## melt-quenched amorphous InGaZnO4 (quench rate 3 K/ps), O atom (of a hydroxyl; neighbours Ga at 1.84 Å (which has 4 O), In at 2.12 Å (5 O); H at 1.004 Å; 1.0 Å from the defect) at interstitial H (charge +1; as a hydroxyl; nearest metals Ga at 2.4 Å, In at 2.6 Å, Zn at 2.7 Å, Zn at 2.7 Å and Ga at 2.9 Å)
r²SCAN results
remark: not checked against measurements; a learned potential made the glass; without the cell's charged background, about 0.2 eV higher per unit of positive charge; with the core hole its sign may differ
initial-state O 1s binding-energy shift (relative to its element's mean in the defect-free film): 0.68 eV
initial-state O 1s binding-energy shift (relative to the same atom without the defect): 1.28 eV

## HCHO(ads) on CH-precovered Ir(111) with a CH areal density of 3.9 × 10^14 cm⁻², slab area 1.03 × 10⁻¹⁴ cm² per cell
rev-vdW-DF2 results
shortest bond from adsorbate C to surface Ir: 2.16 Å
shortest bond from adsorbate O to surface Ir: 2.00 Å
longest C-H bond length within the adsorbate: 1.11 Å
C-O bond length within the adsorbate: 1.38 Å

## amorphous Ga-Zn oxide (Ga:Zn = 1:2), O atom (neighbours Zn at 1.94 Å (which has 4 O), Zn at 1.99 Å (4 O), Zn at 2.02 Å (4 O), Zn at 2.06 Å (5 O); 2.35 Å from the defect) at interstitial H (charge 0; as H on metal; nearest metals Zn at 1.7 Å, Zn at 1.8 Å, Zn at 1.9 Å, Zn at 2.8 Å and Zn at 3.5 Å)
LAK on r²SCAN geometries results
remark: a learned potential made the glass; the structure isn't a minimum in HSE06; this form is never the stable one in HSE06
isotropic ¹⁷O hyperfine coupling: -53.3 MHz
principal ¹⁷O hyperfine value (smallest in size): -29.8 MHz
principal ¹⁷O hyperfine value (middle in size): -30.3 MHz
principal ¹⁷O hyperfine value (largest in size): -99.8 MHz

## cubic ZnSe, Ge-on-Zn substitution (GeZn)
r²SCAN with HSE06 band edges results
remark: such peaks were too low in GaN
emission peak if radiative (hole capture at charge 0): 0.88 eV